DFT results

* dried amorphous SiO2, with strained, exposed Si and 1.4 free OH per nm², C atom (bonded to H and 2 C; one of 5 alike) of intact adsorbed PhSH, coverage 0.69 per nm²: r²SCAN ΔSCF on r²SCAN+rVV10 geometries (remark: its lab check passed, but had no case like this; one small patch, and a learned potential made the glass; the surface is metastable, as it has a lower form) C 1s BE (vs. E<sub>vac</sub> of the adsorbate-free surface, one-point calibration to experiment) 290.78 eV
* freestanding HfO<sub>2</sub> membrane with (211) faces and 5 cation layers, derived from the antipolar orthorhombic Pbca polymorph, indexed on a 10.0 × 5.2 × 5.0 Å cell, with 4 H2O taken up on each face per 89 Å² cell: r²SCAN+rVV10 (remark: not checked against measurements; sensitive to the arrangement of H) effective coordination number in cation layer 1, counted from the surface with the higher vacuum level 6.5, effective coordination number in cation layer 2, counted from the surface with the higher vacuum level 6.8, effective coordination number in cation layer 3, counted from the surface with the higher vacuum level 6.9, effective coordination number in cation layer 4, counted from the surface with the higher vacuum level 6.9, effective coordination number in cation layer 5, counted from the surface with the higher vacuum level 6.5
* a-InGaZnO<sub>4</sub> (cooling rate 270 K/ps), In atom (bonded to 6 O at 2.16 to 2.23 Å), defect-free, quenched sample 1: r²SCAN with semicore states (remark: such values missed their lab check, which had only other elements; a learned potential made the glass) ¹¹⁵In NMR quadrupolar coupling parameter C_Q 183 MHz
* HfZrO4 (P21), P on Hf's site, an ordered alloy: HSE06 hybrid DFT d<sub>NN</sub>(P–O) at q = +1 1.54 Å, displacement of P from the lattice site in charge state +1 0.70 Å, d<sub>NN</sub>(P–O) at q = -1 1.63 Å, displacement of P from the lattice site in charge state -1 0.60 Å
* Mo(CH2CHCH2)Cp(CO)2 adsorbed on Mo(110) precovered with 1.7 (Cp) per nm², 1.75 nm² cell: rev-vdW-DF2 (remark: this method missed its lab check on clean surfaces; an adsorbed state may be short-lived) adsorbate binding energy (negative = attractive) -5.06 eV
* the reaction Ir(CH2CHCH2)3(g) + 6 HCHO(g) → Ir(s) + 9/2 C2H4(g) + 6 CO(g) + 9/2 H2(g): ωB97M-V with measured sublimation enthalpies (remark: this method missed its lab check) reaction enthalpy at 298 K -0.01 eV
* Ru (P6<sub>3</sub>/mmc), C interstitial migration, in the fastest direction, along [001]: r²SCAN + harmonic transition-state theory (remark: this method missed its lab check on diffusivities) common logarithm of the diffusion constant in m² s⁻¹ at 100 °C -26.0, common logarithm of the diffusion constant in m² s⁻¹ at 400 °C -17.2, common logarithm of the diffusion constant in m² s⁻¹ at 800 °C -13.0, activation energy for diffusion from the Arrhenius slope at 400 °C 1.48 eV, log₁₀[D₀/(m² s⁻¹)] at 400 °C -6.1
* amorphous InGaZnO_x (In/Ga/Zn molar ratio 1/3/6), Zn atom (neighbours O at 1.94, 1.98 and 2.05 Å; nearest metal Ga at 2.55 Å; 1.72 Å from the defect) at an O vacancy (charge +1; the missing O was bonded to 1 Ga and 2 Zn; nearest metals Ga at 1.6 Å, Zn at 1.7 Å, Zn at 2.6 Å, Ga at 3.0 Å and Zn at 3.7 Å): LAK on r²SCAN geometries (remark: a learned potential made the glass; this form is never the stable one in HSE06) l = 0 component of the spin population in the atom's PAW augmentation sphere 0.072 electrons, p-orbital spin population in the atom's PAW sphere 0.075 electrons, d-projected spin population within the atomic PAW sphere 0.006 electrons
* Ta (Im-3m), under a constant hydrostatic pressure of 8 GPa, in shear on (112) along [-1-11], other stresses relaxed, stress and strain counted from the hydrostatic state: r2SCAN meta-GGA minimum phonon frequency over q-points commensurate with a small supercell at a shear strain of 10.5% (excluding acoustic modes at Γ, imaginary given as negative) 1.37 THz, minimum phonon frequency over q-points commensurate with a small supercell at a shear strain of 14% (excluding acoustic modes at Γ, imaginary given as negative) 0.89 THz
* MoF<sub>5</sub>/MoSi<sub>2</sub>(110) (tetragonal phase, Mo/Si-terminated): RPBE//rev-vdW-DF2 (remark: the same calculation in rev-vdW-DF2 missed its lab check on binding energies) G<sub>ads</sub> (harmonic), 10 Pa, 200 °C -0.65 eV, G<sub>ads</sub> (harmonic), 10 Pa, 300 °C -0.35 eV, G<sub>ads</sub> (harmonic), 10 Pa, 400 °C -0.06 eV
* [Ge(HPO<sub>4</sub>)(OH)<sub>4</sub>]²⁻ anion in water, trigonal bipyramidal, singlet, ligand bound by 1 phosphoryl O, protonated at phosphoryl O; ligand, in any protonation state: phosphate: ωB97M-V/SMD//B3LYP-D4 with no outer waters Wiberg bond order from Ge to the ligand's phosphoryl O 0.48, lowest Ge–OH Wiberg bond index 0.61, largest Ge–O(hydroxo) Wiberg bond index 0.72
* Si, Al<sub>i</sub> center, charge +2, spin 1/2, about Td symmetry, nucleus: Si with 4 Si at 2.36 to 2.43 Å and 1 Al at 2.77 Å, 2.77 Å from the atom with the most spin, mean of 6 alike: PBEsol on HSE06 geometries (remark: another electronic state than HSE06's; not a gapped ground state in this method; the isotropic part lacks core polarization) ²⁹Si isotropic hf coupling (A<sub>xx</sub> + A<sub>yy</sub> + A<sub>zz</sub>)/3 0.20 MHz, silicon-29 dipolar hyperfine coupling constant (A∥ − A<sub>iso</sub>)/2 -0.03 MHz
* CaIn intermetallic (Pm-3m), r2SCAN structure: LAK (remark: the lattice has imaginary phonons at 295 K in one or more functionals) ρ₀λ product (constant mean free path approximation) 12.7 ×10⁻¹⁶ Ω m²
* HfO<sub>2</sub> (Pbcn, SG 60) with barium at 6.25% of cation sites, charge neutrality being kept by oxygen vacancies at 3.12% of oxygen sites, stress-free, one quasi-random Hf30Ba2O62 cell: HSE06 on r²SCAN+rVV10 geometries (remark: not checked against measurements) HOMO offset relative to the polar orthorhombic Pca2_1 phase, with levels aligned at the anions -0.15 eV, ΔE<sub>C</sub> relative to the polar Pca21 phase (aligned at the anions) 0.26 eV
* amorphous Ta<sub>2</sub>O<sub>5</sub> with 4.7 OH/nm², reaction O-H* + HfI4 → O-HfI3* + HI, 1.27 nm² cell, gas at 10 Pa: transition-state theory on r²SCAN+rVV10 (remark: this method missed its lab check on sticking probabilities; includes a surface proton's move; one patch of a glass that a learned potential made; the slab has a lower form) Arrhenius parameter E<sub>a</sub> for the rate constant from the adsorbed state at 250 °C 0.73 eV, log10 of the prefactor of the reaction from the adsorbed state in s⁻¹ at 250 °C 11.5, log10 of the forward rate constant from the adsorbed state (s⁻¹) at 250 °C 4.5
* isolated Cu adatom on Cu(100) with 0.25 ML Cl: r²SCAN+rVV10 (remark: the added element's arrangement is assumed) shortest distance to an Cl atom at the transition state of the lowest-barrier hop 2.14 Å, height above the topmost atom of the clean surface at the saddle point of the lowest-barrier hop 0.38 Å, q<sub>Bader</sub> at the saddle point of the easiest hop 0.54 e, adatom spin moment magnitude (Hirshfeld) at the lowest-barrier hopping saddle point 0.00 μ_B